## SiO₂(101) (α-cristobalite) with a surface hydroxyl density of 4.9 nm⁻² in the form of single silanols, etch step (*O)2SiF2 + HF(g) + NH3(g) → (*O)SiF3 + *OH + NH3(g) (HF breaking the Si-O back bond, with NH3 as the proton's relay; once the site has reacted with 1 HF), 1.63 nm² slab cell
transition-state theory on r2SCAN+rVV10 results
remark: this method missed its lab check on barriers; a higher saddle may lie on the way; the products lie above the transition state
log10 of the rate constant (s⁻¹) from the adsorbed state at 25 °C: 2.5
log10 of the rate constant (s⁻¹) from the adsorbed state at 250 °C: 7.1
log10 of the rate constant (s⁻¹) from the adsorbed state at 600 °C: 9.6